dimolybdenum nitride (#141) was studied in RPBE on rescaled r²SCAN geometries (remark: not checked against measurements), where its bulk ballistic conductance per unit area along [1-1-1] at 300 K equals 0.894 ×10¹⁵ S/m².
iridium (#225) was studied in PBEsol + non-self-consistent spin-orbit coupling on rescaled r²SCAN geometries (remark: not checked against measurements), where its bulk ballistic conductance per unit area along [10-1] at 300 K equals 1.94 ×10¹⁵ S/m².
titanium trialuminide (#139) (D022 structure) was studied in RPBE on rescaled r²SCAN geometries (remark: not checked against measurements), where its bulk ballistic conductance per unit area along [100] at 300 K equals 0.537 ×10¹⁵ S/m².
Within RPBE on rescaled r²SCAN geometries, vanadium disilicide (#180) (remark: not checked against measurements) is found to have a bulk ballistic conductance per unit area along [2-1-10] at 300 K of 0.417 ×10¹⁵ S/m².
Co (Fm-3m) was studied in GGA-PBEsol (remark: not checked against measurements), where its bulk ballistic conductance per unit area along [001] at 300 K equals 1.74 ×10¹⁵ S/m².
titanium monosilicide (#62) was studied in RPBE on rescaled r²SCAN geometries (remark: not checked against measurements), where its bulk ballistic conductance per unit area along [010] at 300 K equals 0.252 ×10¹⁵ S/m².
Ta (Im-3m) was studied in r²SCAN (remark: not checked against measurements), where its bulk ballistic conductance per unit area along [011] at 300 K equals 1.70 ×10¹⁵ S/m².
Within r²SCAN, palladium silicide (#189) (remark: not checked against measurements) is found to have a bulk ballistic conductance per unit area along [2-1-10] at 300 K of 0.357 ×10¹⁵ S/m².